Computed values

| formula | space group | system | functional | remark | result |
|---|---|---|---|---|---|
| ZnCd3Te4 | Pmm2 | - | AM05 | - | atomic volume 33.3 Å³/atom |
| AlGa3AsSb3 | Pmm2 | - | optB88-vdW | - | E_mix (ref. Ga4AsSb3 and Al4AsSb3, both Pmm2) -5.631 meV/atom |
| Ga4N3As | P3m1 | -1.5% biaxial strain in the (10-10) plane | r2SCAN | - | λep 0.236; electronic mean free path at T = 300 K 24.30 nm |
| copper titanium arsenide (CuTi2As3) | P-4m2 | - | r2SCAN | without LO-TO splitting | maximum zone-center phonon frequency (no LO-TO splitting) 288 1/cm |
| W-Mo compound W4Mo | Fmmm | +2.4% [010] uniaxial strain, lateral dimensions fixed | PBEsol | without LO-TO splitting | maximum zone-center phonon frequency (no LO-TO splitting) 230 1/cm |
| magnesium zirconium oxide (MgZrO3) | R3c | - | PBEsol | - | frequency of the lowest Γ-point optical mode (negative values denote imaginary frequencies) 193.6 1/cm; average κL at 300 K 9.905 W/(m·K); lattice thermal conductivity perpendicular to the c axis at 300 K 9.710 W/(m·K); c-axis component of the lattice thermal conductivity tensor at 300 K 10.29 W/(m·K); isotropic average of the lattice thermal conductivity tensor at 300 K in the absence of isotopic disorder 10.03 W/(m·K) |
| cesium thallium niobium selenide (CsTl2NbSe4) | I-42m | - | PET-MAD-S 1.6 (machine-learned potential) | - | compression modulus 19 GPa |
| Ti-In compound Ti3In | I4/mmm | under uniaxial strain of +2% in the [001] direction | MACE-MPA-0 (machine-learned potential) | without LO-TO splitting | maximum zone-center phonon frequency (no LO-TO splitting) 197 1/cm |
| Ga2Se2Te | I41md | ε_biax = +4.5% in the (100) plane | LDA | - | theoretical smallest direct gap 1.220 eV |
| Zr-Cu-Ag compound ZrCuAg2 | I-4m2 | - | r2SCAN | - | density of states N(E) averaged over approximately EF ± 0.2 eV 0.759 states/eV per atom; mean Fermi speed 4.128 10⁵ m/s; Drude plasma energy ħω_p averaged over directions 4.795 eV; in-plane Drude plasma frequency 4.776 eV; Drude plasma energy ħω_p along the c axis 4.833 eV; ρ0λ averaged over transport directions 10.21 10⁻¹⁶ Ω m² |
| Ba2Rh2Si | R-3m | - | SevenNet-0 (machine-learned potential) | - | atomic volume 32.3 Å³/atom |
| anti-rutile Ti2N | - | - | PBEsol | - | density of states N(E) averaged over approximately EF ± 0.2 eV 0.476 states/eV per atom; Drude plasma energy ħω_p averaged over directions 3.908 eV; in-plane Drude plasma frequency 3.174 eV; Drude plasma energy ħω_p along the c axis 5.066 eV; ρ0λ averaged over transport directions 12.63 10⁻¹⁶ Ω m²; ab-plane ρ × λ 19.47 10⁻¹⁶ Ω m² |
| BaCaCu | I4mm | - | HSE06 | - | density of states N(E) averaged over approximately EF ± 0.2 eV 0.766 states/eV per atom; mean Fermi speed 4.172 10⁵ m/s |
| V-Fe-Co-Sn compound VFeCoSn | F-43m | - | AM05 | - | elastic stiffness constant C12 177.6 GPa; elastic stiffness constant C44 82.11 GPa; largest atomic spin magnetic moment 1.025 μB; Poisson's ratio (Voigt–Reuss–Hill average) 0.361; vL (polycrystal) 5.637 km s⁻¹; polycrystalline shear wave velocity 2.629 km s⁻¹ |
| TeSe2 | R-3m | +1.5% uniaxial strain along [1-100], other dimensions held | r2SCANh | doubtful | theoretical smallest direct gap 0.529 eV |
| TaNbP2O10 | Amm2 | - | HSE06 | - | E_form -2.37 eV/atom |
| Sr2Sn | Fm-3m | - | WC | - | E_form -0.62 eV/atom |
| Ba2CuO2F2 | I4/mmm | - | r2SCAN+rVV10 | - | E_form -2.90 eV/atom |
| W-Cu-Pd compound W2CuPd3 | Pmm2 | - | r2SCAN | - | E_form 0.07 eV/atom |
| Hf-Ti-Cu compound HfTiCu | P4/nmm | - | r2SCAN+SOC | - | density of states N(E) averaged over approximately EF ± 0.2 eV 0.501 states/eV per atom |
| gallium aluminum phosphide (GaAl2P3) | Imm2 | under uniaxial strain of +1% in the [100] direction | HLE17 | - | theoretical energy gap 2.67 eV |
| AgMnCdAlO4 | I-4 | - | PBEsol | - | E_form -1.49 eV/atom |
| silver tin bromide (AgSn2Br5) | C2/c | - | PBEsol | - | E_form -0.77 eV/atom |
| calcium yttrium scandium selenide (Ca4YScSe6) | C2/m | - | PBEsol | - | atomic volume 23.6 Å³/atom |